crystal & case & functional & remark & result \\
\hline
bare Ru(0001) & reaction C4H11OSi* + H2O → SiMe3(OMe) + OH* at a full inhibitor layer of methoxytrimethylsilane (bound by SiMe3(OMe) → SiC4H11O* + ½ H2; 2.5 per nm²), 1.57 nm² cell, gas at 10 Pa & transition-state theory on rev-vdW-DF2//r²SCAN+rVV10 & r2SCAN+rVV10 missed its lab check on layers' densities and losses; includes a rearrangement of the surface; some of the layer's molecules broke further as it was packed; the loss may only thin the layer & lg(r$_{net}$ / s⁻¹) per site, competing pathways excluded, T = 150 °C -3.4; lg(r$_{net}$ / s⁻¹) per site, competing pathways excluded, T = 250 °C -2.4; lg(r$_{net}$ / s⁻¹) per site, competing pathways excluded, T = 350 °C -1.6; lg(r$_{net}$ / s⁻¹) per site, competing pathways excluded, T = 450 °C -1.1 \\
N-site Bi substitutional in a freestanding hexagonal BN sheet & - & HSE06 & such sites, shapes and spins missed their lab check & M$_{tot}$ (spin only, q = -1) 1 Bohr magnetons; d(Bi–B) to the nearest neighbour at q = -1 2.35 Å; Bader charge of the Bi atom in charge state -1 -0.10 e \\
interstitial H near the interface of SiO2 on the polar faces of 4H-SiC & 7.0 Å into the 4H-SiC from interface 2, the C face, (000-1), of 4H-SiC against SiO2, bonded to 1 C + 1 Si at charge +1, bonded to 4 Si at charge -1 & HSE06 & one site in one model & total spin magnetic moment (q = +1) 0.00 Bohr magnetons; shortest bond distance from the H atom, to a neighbouring C, charge state +1 1.112 Å; IAO partial charge on H (charge state +1) 0.23 e \\
O-covered Mo(110) (0.50 ML, threefold sites, 2×1) & surface Mo atom (bonded to O and 10 Mo, and to Cl of the adsorbate; 1.1 Å below the adsorbate-free surface's top heavy atom; one of 2 alike) beside reacted SiMe3Cl (split into C3H9Si (on O) and Cl (on Mo)), surface coverage 0.89 nm⁻² & r²SCAN+rVV10 & other products may be lower & r(Mo-O) 2.08 Å; smallest bonded Mo–Mo distance 2.60 Å; upper end of the Mo–Mo bond-length range 3.24 Å; Mo–Cl(ads) bond length 2.67 Å \\